Calculated properties

r²SCAN gives a (101̄0)-oriented surface of URuGa (#189) (17.4 Å slab) (remark: doubtful) a surface energy γ of 1.59 J m-2. HSE gives a (100)-oriented surface of Ga₂AsSb (#31) (4.2 Å slab) a surface energy γ of 0.44 J m-2. r2SCAN+D4 predicts that a (100)-oriented surface of Ca₂Al₃ (#43) (7.6 Å slab) has a surface energy γ of 0.92 J m-2. GGA-PBEsol gives a (010)-oriented surface of Sc₂AgGa₂ (#12) (4.2 Å slab) a surface energy γ of 1.49 J m-2.